DFT results

formula	system	method	remark	result
pair of neutral Si and Ta atoms in vacuum	lowest-lying state found, unrestricted orbitals	scalar-relativistic r²SCAN	-	net number of unpaired spins (0.25 Å apart) 1; net number of unpaired spins (0.3 Å apart) 1; net number of unpaired spins (0.35 Å apart) 1; net number of unpaired spins (0.4 Å apart) 1; net number of unpaired spins (0.45 Å apart) 1; net number of unpaired spins (0.5 Å apart) 1
pair of neutral Cl and Cr atoms in vacuum	lowest-lying state found, unrestricted orbitals	scalar-relativistic LDA	unlike r2SCAN's	net number of unpaired spins (0.8 Å apart) 1; net number of unpaired spins (0.9 Å apart) 1; net number of unpaired spins (1.2 Å apart) 3; net number of unpaired spins (1.3 Å apart) 3
pair of neutral Co and Xe atoms in vacuum	lowest-lying state found, unrestricted orbitals	scalar-relativistic r²SCAN	spin-contaminated, so the true ground state's may differ	net number of unpaired spins (2 Å apart) 1
pair of neutral Cl and Pb atoms in vacuum	lowest-lying state found, unrestricted orbitals	scalar-relativistic Hartree-Fock	unlike r2SCAN's	net number of unpaired spins (0.45 Å apart) 5
pair of neutral As and Hf atoms in vacuum	lowest-lying state found, unrestricted orbitals	scalar-relativistic ωB97M-V	unlike r2SCAN's	net number of unpaired spins (0.9 Å apart) 1
single uncharged nitrogen atom in free space	minimum-energy state among those found, spin-unrestricted	scalar-relativistic r²SCAN	-	net number of unpaired spins 3; highest occupied orbital energy -8.89 eV
pair of neutral Na and Rh atoms in vacuum	lowest-lying state found, unrestricted orbitals	scalar-relativistic MP2	unlike r2SCAN's	net number of unpaired spins (0.25 Å apart) 0.00
pair of neutral Ar and Mo atoms in vacuum	lowest-lying state found, unrestricted orbitals	scalar-relativistic CCSD(T)	unlike r2SCAN's	net number of unpaired spins (1.2 Å apart) 0.00; net number of unpaired spins (2 Å apart) 4
pair of neutral Co and Tl atoms in vacuum	lowest-lying state found, unrestricted orbitals	scalar-relativistic MP2	unlike r2SCAN's	net number of unpaired spins (0.8 Å apart) 0.00
pair of neutral K and Fe atoms in vacuum	lowest-lying state found, unrestricted orbitals	scalar-relativistic CCSD(T)	unlike r2SCAN's	net number of unpaired spins (1.6 Å apart) 3
an isolated pair of neutral Ga and Ba atoms	lowest electronic state found, spin-unrestricted	scalar-relativistic Hartree-Fock	unlike r2SCAN's	net number of unpaired spins (0.3 Å apart) 3; net number of unpaired spins (0.4 Å apart) 3; net number of unpaired spins (2 Å apart) 3; net number of unpaired spins (2.2 Å apart) 3
pair of neutral Li and Zr atoms in vacuum	lowest-lying state found, unrestricted orbitals	scalar-relativistic ωB97M-V	unlike r2SCAN's	net number of unpaired spins (0.3 Å apart) 1; net number of unpaired spins (0.35 Å apart) 1; net number of unpaired spins (1.6 Å apart) 1; net number of unpaired spins (1.8 Å apart) 3; net number of unpaired spins (2 Å apart) 3
an isolated pair of neutral Mn and Cs atoms	lowest electronic state found, spin-unrestricted	scalar-relativistic CCSD(T)	less sure, as one determinant describes the pair poorly; unlike r2SCAN's	net number of unpaired spins (1.6 Å apart) 2
pair of neutral In and Pb atoms in vacuum	lowest-lying state found, unrestricted orbitals	scalar-relativistic r²SCAN	-	net number of unpaired spins (2.6 Å apart) 3
pair of neutral K and Cu atoms in vacuum	lowest-lying state found, unrestricted orbitals	scalar-relativistic r²SCAN	-	net number of unpaired spins (1.8 Å apart) 0.00; net number of unpaired spins (2 Å apart) 0.00; net number of unpaired spins (2.2 Å apart) 0.00
pair of neutral Ti and I atoms in vacuum	lowest-lying state found, unrestricted orbitals	scalar-relativistic Hartree-Fock	unlike r2SCAN's	net number of unpaired spins (0.25 Å apart) 3; net number of unpaired spins (1.6 Å apart) 3
an isolated pair of neutral Co and Au atoms	lowest electronic state found, spin-unrestricted	scalar-relativistic CCSD(T)	unlike r2SCAN's	net number of unpaired spins (1 Å apart) 0.00
pair of neutral Kr and Hf atoms in vacuum	lowest-lying state found, unrestricted orbitals	scalar-relativistic r²SCAN	spin-contaminated, so the true ground state's may differ	net number of unpaired spins (1.2 Å apart) 0.00; net number of unpaired spins (1.3 Å apart) 0.00; net number of unpaired spins (1.4 Å apart) 0.00; net number of unpaired spins (1.5 Å apart) 0.00; net number of unpaired spins (1.6 Å apart) 0.00; net number of unpaired spins (1.8 Å apart) 2
pair of neutral Sr and Hg atoms in vacuum	lowest-lying state found, unrestricted orbitals	scalar-relativistic PBE0	unlike r2SCAN's	net number of unpaired spins (2.4 Å apart) 0.00
an isolated pair of neutral Cl and Ba atoms	lowest electronic state found, spin-unrestricted	scalar-relativistic ωB97M-V	unlike r2SCAN's	net number of unpaired spins (1.1 Å apart) 1; net number of unpaired spins (1.3 Å apart) 1
isolated Re⁰–Re⁰ atom pair	lowest-lying state found, unrestricted orbitals	scalar-relativistic PBE0	unlike r2SCAN's	net number of unpaired spins (0.45 Å apart) 0.00; net number of unpaired spins (1.3 Å apart) 2
an isolated pair of neutral Ru and La atoms	lowest electronic state found, spin-unrestricted	scalar-relativistic ωB97M-V	unlike r2SCAN's	net number of unpaired spins (0.7 Å apart) 3
pair of neutral Ga and Zr atoms in vacuum	lowest-lying state found, unrestricted orbitals	scalar-relativistic ωB97M-V	unlike r2SCAN's	net number of unpaired spins (0.3 Å apart) 1; net number of unpaired spins (2 Å apart) 1
pair of neutral N and V atoms in vacuum	lowest-lying state found, unrestricted orbitals	scalar-relativistic r²SCAN	-	net number of unpaired spins (0.8 Å apart) 2; net number of unpaired spins (0.9 Å apart) 2; net number of unpaired spins (1 Å apart) 2; net number of unpaired spins (1.1 Å apart) 2; net number of unpaired spins (1.2 Å apart) 2; net number of unpaired spins (1.3 Å apart) 2